Simulation summary

I-doped SnO₂ (P42/mnm, 1.04% of O sites substituted, 5.7×10²⁰ cm⁻³), neutral dopant array, unrelaxed cell (undoped r2SCAN lattice), site symmetry m, SOC off by LAK on r²SCAN geometries (remark: not checked against measurements; another form is close in energy, and other methods may prefer it) → ΔE on doping of the lowest split VBM level -0.094 eV, spectral weight of the lowest sublevel of the split valence band edge 15 %, Ev(doped) − Ev(undoped) for the second-lowest sublevel of the split edge -0.049 eV, spectral weight in the next-to-lowest level arising from valence band edge splitting 63 %, ΔEVB of the third-lowest split valence band edge level on doping 0.186 eV, spectral weight of the third-lowest component of the split valence band edge 14 %
MgZnO₂:Al (space group Pmc2₁) with Al substituting 12.5% of Zn, [Al_Zn] = 2.6×10²¹ cm⁻³, ordered alloy supercell, periodic charge-neutral doping, pristine r2SCAN lattice constants, SOC not included by TASK on r²SCAN geometries (remark: not checked against measurements) → ΔE on doping of the lowest split VBM level -0.513 eV, spectral weight of the lowest sublevel of the split valence band edge 9 %, Ev(doped) − Ev(undoped) for the second-lowest sublevel of the split edge -0.055 eV, spectral weight in the next-to-lowest level arising from valence band edge splitting 73 %
MoSe₂ (2H polytype, P63/mmc) containing 3.2×10²⁰ N atoms per cm³ on 1% of its Se lattice sites, layered bulk, periodic dopants (q = 0), undoped r2SCAN+rVV10 cell, w/o SOC by r²SCAN on r²SCAN+rVV10 geometries (remark: not checked against measurements; its carriers are neither clearly free nor bound; the valence band edge is ill-defined) → dopant-induced shift ΔE of the lowest-lying sublevel of the minority-spin valence-band edge -0.233 eV, spectral weight of the lowest sublevel of the split VB edge for minority spin 38 %, change in energy with doping of the next-to-lowest level split from the top of the valence band, for minority spin 0.197 eV, host VBM character of the second-lowest VBM-derived minority-spin level 60 %
Ge (Fd-3m) substitutionally doped with 1.4×10²¹ cm⁻³ O (3.12 at.%), periodic array of neutral dopants, at the undoped r2SCAN lattice, site symmetry mm2, no spin-orbit coupling, conduction band edge taken at L by LAK on r²SCAN geometries (remark: not checked against measurements; the host is distorted throughout the cell; another form is close in energy, and other methods may prefer it; its carriers are neither clearly free nor bound; the valence band edge is ill-defined) → ΔE on doping of the lowest split VBM level -0.440 eV, spectral weight of the lowest sublevel of the split valence band edge 13 %, Ev(doped) − Ev(undoped) for the second-lowest sublevel of the split edge -0.361 eV, spectral weight in the next-to-lowest level arising from valence band edge splitting 25 %, ΔEVB of the third-lowest split valence band edge level on doping 0.049 eV, spectral weight of the third-lowest component of the split valence band edge 25 %
Bi-doped 4H-SiC (P6₃mc, 0.781% of C sites substituted, 3.8×10²⁰ cm⁻³), uncharged dopants in a regular array, each on a hexagonal site next to 4 silicon atoms, r2SCAN lattice as before doping, 3m symmetry at the dopant, SOC ignored by TASK on r²SCAN geometries (remark: not checked against measurements; another form is close in energy, and other methods may prefer it; its carriers are neither clearly free nor bound) → doping-induced shift of the lowest level of the split valence band edge (majority spin) -0.062 eV, spectral weight w of the lowest-lying sublevel of the majority-spin valence-band edge 77 %, energy of the second-lowest majority-spin VBM-derived level relative to the undoped VBM 0.566 eV, spectral weight of the next-to-lowest majority-spin level formed by the splitting of the top of the valence band 15 %
BAs (F-43m) with O replacing 1.56% of the As atoms (5.7×10²⁰ cm⁻³), periodic doping, neutral dopants in a C2v configuration, cell held at the pristine r2SCAN size and shape, no spin-orbit interaction by DFT (r2SCAN) (remark: not checked against measurements; another form is close in energy, and other methods may prefer it) → doping-induced shift of the lowest level of the split valence band edge (majority spin) -0.085 eV, spectral weight w of the lowest-lying sublevel of the majority-spin valence-band edge 57 %, energy of the second-lowest majority-spin VBM-derived level relative to the undoped VBM 0.086 eV, spectral weight of the next-to-lowest majority-spin level formed by the splitting of the top of the valence band 26 %
P-substituted γ-InSe (R3m, 3.12% P on the Se site, 5.3×10²⁰ cm⁻³), bulk van der Waals crystal, ordered neutral dopants on the site next to 3 In in the layer's lower half along z, lattice fixed at undoped-host r2SCAN+rVV10 values, 3m site, without spin-orbit coupling by TASK on r²SCAN+rVV10 geometries (remark: not checked against measurements; another form is close in energy, and other methods may prefer it) → ΔE on doping of the lowest split VBM level -0.542 eV, spectral weight of the lowest sublevel of the split valence band edge 9 %, Ev(doped) − Ev(undoped) for the second-lowest sublevel of the split edge 0.139 eV, spectral weight in the next-to-lowest level arising from valence band edge splitting 90 %
ZnO (space group P63mc) doped with 1.2×10²¹ cm⁻³ P (2.78% of the Zn sublattice), neutral dopant array, unrelaxed cell (undoped r2SCAN lattice), site symmetry m, SOC off by HSE06 on r²SCAN geometries (remark: not checked against measurements; another form is close in energy, and other methods may prefer it) → ΔE on doping of the lowest split VBM level -0.221 eV, spectral weight of the lowest sublevel of the split valence band edge 8 %, Ev(doped) − Ev(undoped) for the second-lowest sublevel of the split edge -0.037 eV, spectral weight in the next-to-lowest level arising from valence band edge splitting 35 %, ΔEVB of the third-lowest split valence band edge level on doping 0.065 eV, spectral weight of the third-lowest component of the split valence band edge 30 %